First-principles data

## ZnMe2 adsorbed on α-cristobalite SiO2(101) with 4.9 single silanols per nm², associative (non-dissociative) adsorption at 0.61 nm⁻²
HSE06-D3//r2SCAN+rVV10 results
remark: the same calculation in r2SCAN+rVV10 missed its lab check
adsorption energy (negative if bound): -0.55 eV

## H₂S on 4H-SiC(0001̄) terminated by one H atom per surface C atom, associative (non-dissociative) adsorption at 1.02 nm⁻²
RPA+rSE@PBEsol//r2SCAN+rVV10 results
remark: not checked against measurements
adsorption energy (negative if bound): -0.15 eV

## Cr(CO)6 adsorbed on Si(111), with one H on each top Si atom, coverage 0.87 per nm², intact
HSE06-D3//r2SCAN+rVV10 results
remark: not checked against measurements
adsorption energy (negative if bound): -0.40 eV

## Si(nPr)(OMe)3 adsorbed on amorphous Si3N4 with 4.3 NH2 and 4.3 NH per nm², coverage 0.43 per nm², intact
HSE06-D3//r2SCAN+rVV10 results
remark: not checked against measurements; one small patch, and a learned potential made the glass; the surface is metastable, as it has a lower form
adsorption energy (negative if bound): -0.95 eV

## RuO₃* on Ru(101̄1)
optB88-vdW//rev-vdW-DF2 results
remark: the same calculation in rev-vdW-DF2 missed its lab check
adsorption energy (negative if bound): -5.57 eV
formation energy (against Ru(s), H2O(g) and H2(g)): 0.19 eV

## Mo(CO)₆ adsorbed on Ir(111)-(2×2)-O with 0.25 ML O in fcc hollows, associative (non-dissociative) adsorption at 0.98 nm⁻²
rev-vdW-DF2 results
remark: not checked against measurements; partly dissociated, with a bond stretched by over 18%; at best metastable, as a reacted form is lower in r2SCAN+rVV10; a bond of the surface opens
adsorption energy (negative if bound): -1.44 eV

## Ti(OMe)4 adsorbed on TiN(111), with a full layer of NH in the places of the next N, associative (non-dissociative) adsorption at 1.08 nm⁻²
vdW-DF2 results
remark: not checked against measurements; an idealized termination; counts from the monomer, though the vapour can be largely dimers
adsorption energy (negative if bound): -0.65 eV

## Al(CH3CH(CH2)CH3)3 adsorbed on Al/Co-terminated CoAl(110) precovered with 3.8 CO per nm², supercell area of 1.6 nm²
optB88-vdW//rev-vdW-DF2 results
remark: the same calculation in rev-vdW-DF2 missed its lab check on clean surfaces; an adsorbed state may be short-lived; it may split as it lands
adsorption energy (negative if bound): -1.59 eV
change in adsorption energy from the clean surface (positive if weaker): 0.27 eV